bond scission of adsorbed CHCHCHCC that gives CHCHCC* and CH* on the Al-terminated (110) surface of Al3Ta by harmonic transition-state theory on RPBE//rev-vdW-DF2 → log10 of the forward rate coefficient in s⁻¹ at 200 °C -5.5, log10 of the forward rate coefficient in s⁻¹ at 300 °C -2.3, log10 of the forward rate coefficient in s⁻¹ at 400 °C 0.0, log10 of the reverse rate constant in s⁻¹ at 300 °C, per site at unit coverages 1.7
bare Mo(110), C atom (in C3H9Si; bonded to 3 H and Si, and to Mo of the surface; one of 2 alike) of the adsorbed product of the step SiMe3(NMe2) → SiMe3* + NMe2*, coverage 0.89 per nm² by r2SCAN ΔSCF on r2SCAN+rVV10 geometries (remark: not checked against measurements; the product may have lower forms) → shift in carbon 1s binding energy, after adding the work function of the surface without adsorbate, from that of C bonded to 3 H and one Si in N,N-dimethyltrimethylsilylamine vapour -1.06 eV, initial-state contribution to the C 1s core-level shift relative to C bonded to 3 H and Si in gas-phase SiMe3(NMe2), with the work function of the adsorbate-free surface added 1.76 eV, relaxation contribution to the C 1s XPS chemical shift (referenced to C with 3 H and one Si as bonded neighbors in TMSDMA vapor, work function of the surface before adsorption added) -2.82 eV
the gas-phase ion-pair formation e⁻ + InHMe2 → InMe2⁺ + H⁻ + e⁻ by B2GP-PLYP-D3(BJ)//ωB97X-D3(BJ) (remark: not checked against measurements) → thermochemical onset at 0 K 8.19 eV
h-BN (P63/mmc), Sb on B's site by r2SCAN+rVV10 with HSE06 band edges (remark: the host's gap may be too narrow) → E(+/0) - E_VBM 0.71 eV, E_CBM - E(+/0) 4.80 eV, E(0/2-) - E_VBM 4.89 eV, E_CBM - E(0/2-) 0.63 eV
alpha-quartz SiO2 (P3221), Hg on Si's site, in its lowest form at each charge by r²SCAN (remark: not checked against measurements) → minimum principal component of the elastic dipole tensor, charge state -2, Fermi level at the valence band maximum (positive for expansion) 1.2 eV, elastic dipole tensor, middle principal component, q = -2, EF at VBM, positive if the defect expands the lattice 4.7 eV, elastic dipole tensor, max. principal value (q = -2, EF at VBM, > 0 for expansion) 10.3 eV
the gas-phase dissociative electron attachment e⁻ + SiBr(NMe2) → SiBr⁻ + NMe2 by r2SCAN-D4//ωB97X-D3(BJ) (remark: not checked against measurements) → thermochemical onset at 0 K 2.28 eV
cubic Sc2O3 (Ia-3), F on O's site, in its lowest form at each charge by r²SCAN (remark: not checked against measurements) → relaxation volume of the defect with charge 0 3.6 Å^3
germanium-alloyed rutile TiO2 containing 4 Ge in place of Ti per 8 formula units, space group Cm, single quasi-random configuration, relaxed stress-free cell, referred to ideal rutile axes with a ≤ b by LDA (remark: not checked against measurements; undoped rutile TiO2 comes out much too soft; includes local shifts around the defects) → site-averaged Ti polar displacement δa 0.027 angstrom, polar displacement parallel to b averaged over titanium sites 0.027 angstrom, mean Ti polar displacement along the c axis 0.002 angstrom
gas-phase dissociation InH3(OMe2) → InH2(OMe2) + H by CCSD(T)//ωB97X-D3(BJ) (remark: not checked against measurements) → dissociation energy at 0 K 3.15 eV
β-Si3N4(0001) surface with OH and NH densities of 6.0 and 6.0 nm⁻², respectively, reaction O-H* + Ru(tmm)(CO)3 → O-Ru(CO)3(tmm·H)* (Ru(tmm)(CO)3 = tricarbonyl(trimethylenemethane)ruthenium), surface cell area 1.50 nm², p = 10 Pa by transition-state theory on optB88-vdW//r2SCAN+rVV10 (remark: r2SCAN+rVV10 missed its lab check on sticking probabilities; a lower path may exist; the product can fall back, so it assumes a further step that takes 1 s; the slab has a lower form) → log₁₀ of the net reaction rate per surface site (s⁻¹) at 150 °C, side reactions ignored -8.6, log₁₀ of the net reaction rate per surface site (s⁻¹) at 250 °C, side reactions ignored -8.3, log₁₀ of the net reaction rate per surface site (s⁻¹) at 350 °C, side reactions ignored -9.2, log₁₀ of the net reaction rate per surface site (s⁻¹) at 450 °C, side reactions ignored -9.9
gaseous Si2H3, name: disilenyl radical by CCSD(T)//ωB97X-D3(BJ) (remark: not checked against measurements; spin-contaminated) → vertical IE 8.50 eV
gas-phase ionizing electron–SnOI2 collision yielding I + SnOI⁺ + 2e with the ion in a rearranged structure by r2SCAN-D4//ωB97X-D3(BJ) (remark: not checked against measurements) → thermochemical onset at 0 K 9.62 eV
Sn in place of one Si atom 3.1 Å below the Si-terminated C54-TiSi2(111) surface, axes a < b < c by rev-vdW-DF2 (remark: the clean surface is partly reconstructed) → perpendicular height of tin measured from the outermost atoms of the clean surface -3.03 angstrom, shift of Sn from its lattice site 0.09 angstrom, distance between Sn and the closest Si atom 2.66 angstrom, distance between Sn and the closest Ti atom 2.68 angstrom, QTAIM charge of Sn -0.26 e, maximum displacement of the host atoms 0.26 angstrom
aqueous GeF3-OSiH3 + H3PO4 reaction (Ge–O cleavage, SiGe oxide cluster model), 3 additional explicit water molecules, 1 M etchant, associative mechanism by PBE0-D3(BJ)/SMD//B3LYP-D4 (remark: this method missed its lab check; no saddle was found, so a constrained structure stands in for it) → G_rel of the Ge–O bond-forming, H-transfer transition state TS1 (25 °C, zero at separated reactants) 32.2 kJ mol⁻¹
orthorhombic Pca2₁ Hf0.5Zr0.5O2, film orientation (111), biaxial strain +1%, one Hf16Zr16O64 SQS, switching path: uniform, via tetragonal by r2SCAN+rVV10 (remark: not checked against measurements) → ferroelectric switching barrier 57.6 meV per formula unit, spontaneous polarisation along c, taken as half the switched charge 51.3 μC/cm2, Ps (⊥ film plane) 29.6 μC/cm2
HO2⁻-induced Si–O scission in Si(OH)3-OSi(OH)3 (a cluster mimicking SiO2) in aqueous medium via a pathway that preserves the reagent's O–O bond, 3 additional explicit water molecules, 1 M etchant, associative mechanism by PBE0-D3(BJ)/SMD//B3LYP-D4 (remark: this method missed its lab check; the change with temperature is unreliable) → log10 of the per-bond transition state theory rate in s⁻¹ at 80 °C in 1 M etchant 3.2
capacitor stack at 0 V (film: wurtzite GaN (0001), both electrodes: Hf (0001)), 8 cation planes thick, hcp Hf strained to fit the film, single domain by PBEsol on r2SCAN+rVV10 geometries (remark: not checked against measurements; an interface reacted; a band edge may be pinned at the Fermi level) → out-of-plane electric field Ez inside the film (negative if antiparallel to P) 6.3 MV/cm
surface reaction CHCCHCHCCH_ads → CHCCHCHCC_ads + H_ads on single-crystal Ru(10-11) by r2SCAN+rVV10//rev-vdW-DF2 (remark: not checked against measurements) → reaction energy at infinite separation of the adsorbed species -0.32 eV
Be–K pair (neutral atoms, isolated), lowest-energy state found, with respect to the isolated atoms by scalar-relativistic r2SCAN (remark: not checked against measurements) → interaction energy at a separation of 0.07 Å 9809.0 eV, interaction energy at a separation of 0.1 Å 5827.4 eV, interaction energy at a separation of 0.125 Å 4112.9 eV, interaction energy at a separation of 0.15 Å 3059.1 eV, interaction energy at a separation of 0.2 Å 1871.1 eV, interaction energy at a separation of 0.25 Å 1227.8 eV
dissociative electron attachment to gas-phase CoO(OH) yielding O⁻ and Co(OH) by PBE0-D3(BJ)//ωB97X-D3(BJ) (remark: not checked against measurements) → thermochemical onset at 0 K 3.00 eV
baddeleyite (zirconia), N–vacancy complex (N_O–Vac_O), charge -1, on the O site with 4 Zr at 2.15 to 2.27 Å, atom: Zr with 5 O at 2.08 to 2.25 Å and 1 N at 2.14 Å, 2.1 Å from the defect by PBEsol ΔSCF on r2SCAN geometries (remark: such values missed their lab check, which had only other elements) → Zr 3d BE shift vs. pristine crystal -1.23 eV
a-In-Ga-O (cation ratio In:Ga = 3:1), Ga atom (bonded to 4 O; 3.45 Å from the defect) at interstitial H (charge -1; as H on metal; nearest metals In at 1.8 Å, In at 2.0 Å, Ga at 3.3 Å, Ga at 3.4 Å and Ga at 3.5 Å) by r²SCAN (remark: not checked against measurements; a learned potential made the glass; usually not the lowest form at this charge; includes a lasting rearrangement of the glass; without the cell's charged background, about 0.2 eV higher per unit of positive charge; with the core hole its sign may differ) → initial-state chemical shift of the Ga 1s binding energy from its mean in the defect-free film 0.24 eV, initial-state Ga 1s core-level binding energy shift relative to the same atom in the defect-free structure -0.18 eV
N at the Σ3 (111)[1-10] symmetric tilt grain boundary (coherent twin) in fcc Cu, interstitial, 6.02 solute atoms per nm² by LAK + Landauer transport (remark: the same calculation in r2SCAN missed its lab check on pure metals' clean boundaries; may not be converged) → added area-specific resistance vs. the undoped boundary 0.987 fΩ m², specific resistance (resistance × area) 1.01 fΩ m², ⟨R⟩, average electron reflection probability 53.1 %, area-normalized Landauer conductance 0.5239 ×10¹⁵ S/m²
interstitial O in amorphous InGaZnO4, at a site where it rests at charge 0 as a peroxide ion, with O bonded to Ga at 1.91 Å, In at 2.13 Å, and O bonded to In at 2.19 Å, In at 2.33 Å, Fermi level at the conduction band minimum, against ½O2 by HSE06 (remark: a learned potential made the glass; not checked against measurements, and a related check on crystals missed; a single hole may be bound too weakly; one site in one model) → ΔEf (charge -1) 0.25 eV
gaseous GaH3(PMe3), name: trihydrido(trimethylphosphine)gallium by r2SCAN-D4//ωB97X-D3(BJ) (remark: not checked against measurements) → vertical IE 9.09 eV, adiabatic ionisation potential (AIP) for forming the cation as weakly bound fragments 7.49 eV
hexagonal Ni12Li2P7 (P-6), structure optimized with r2SCAN by HSE06 + Boltzmann transport with a constant mean free path (remark: the same calculation in r2SCAN missed its lab check; so anisotropic that a polycrystal's value can lie far from the mean) → apparent carrier concentration from the magnitude of the mean Hall coefficient at 295 K 2.64 ×10²² cm⁻³, Hall mobility per nm of mean free path at 295 K 1.18 cm² V⁻¹ s⁻¹
a free-standing (001) film of 2 cation layers cut from polar orthorhombic (Pca21) Hf0.5Zr0.5O2, polar axis c, Hf and Zr in alternate planes, with 2 H2O taken up on each face and 1 × (H⁺ taken off on the positive face and H⁺ added on the negative face) per 26 Å² cell by HSE06 on r2SCAN+rVV10 geometries (remark: not checked against measurements; rough, as the bare film leaves this phase) → total adsorption energy E_ads of H2O per cell, referenced to the clean film (negative = exothermic) -4.313 eV
AlN(0001), with NH2 on three in four of the top Al atoms and NH3 on the rest, tricarbonyl(1,3-cyclohexadiene)ruthenium adsorbed, 1.00 nm² cell by transition-state theory on optB88-vdW//r2SCAN+rVV10 (remark: not checked against measurements; the polar slab has an unscreened field) → activation energy for molecular desorption from the Arrhenius equation at 250 °C 0.61 eV, decadic logarithm of the molecular desorption rate constant in s⁻¹ at 150 °C 10.4, decadic logarithm of the molecular desorption rate constant in s⁻¹ at 250 °C 11.8, decadic logarithm of the molecular desorption rate constant in s⁻¹ at 350 °C 12.8
hydroxylated β-Ga2O3(010) (5.8 terminal and 5.8 bridging OH/nm²) after adsorption of 2.9 HCl/nm², removal of one surface atom as H2O(g), periodic surface cell, 1.37 nm² in area by RPBE//r2SCAN+rVV10 (remark: not checked against measurements; an upper bound) → removal energy at the easiest site found, with any ligands taken from the surface -0.13 eV
single copper adatom on the silicon (100)-(2×1) surface with one chlorine atom bonded to every dimer atom by rev-vdW-DF2 (remark: the same calculation in r2SCAN+rVV10 missed its lab check on metal adatoms; the adatom is metastable, as it's lower once it enters or rearranges the surface) → ΔE_ads from the free atom (negative = exothermic) -1.755 eV
hydroxyl-terminated α-Al2O3(0001) (15.3 μ-OH/nm²), band of the rock of SiH2 bonded to Cl and O (mixed with the twist of SiH2 bonded to Cl and O; one mode per cell) at the reacting site after the step O-H* + SiH2Cl2 → O-SiH2Cl* + HCl, computational cell 1.4 nm² in area by r2SCAN+rVV10 (remark: the product may have lower forms) → weight of the assigned motion in the band 47 %
tetragonal MoSi2 (molybdenum disilicide) (I4/mmm), suspended (101)-oriented film, 0.59 nm in thickness,, 6-atomic-layer slab, both surfaces Si-terminated, unrelaxed spacing of 0.99 Å to the subsurface Mo layer, ordered H adlayer (7.4 atoms/nm²) on the top surface, T = 300 K, transport along [1-1-1] by RPBE on rescaled r2SCAN geometries (remark: not checked against measurements) → ballistic conductance per unit width at E − EF = -0.2 eV 2.23 G₀/nm, ballistic conductance per unit width at E − EF = -0.1 eV 2.56 G₀/nm, ballistic conductance per unit width at E − EF = +0.1 eV 2.82 G₀/nm, ballistic conductance per unit width at E − EF = +0.2 eV 2.52 G₀/nm